Computed values

Formula & Space group & System & Method & CQ(⁶⁹Ga) [MHz] & net spin within the atom's Voronoi cell [electrons] \\
\hline
wurtzite GaN & P63mc & Mn on Ga's site next to interstitial F, charge -1, spin 2, about Cs symmetry, nucleus: Ga with 4 N at 1.94 to 1.96 Å, 3.2 Å from the atom with the most spin & PBEsol on HSE06 geometries & -4.24 & 0.010 \\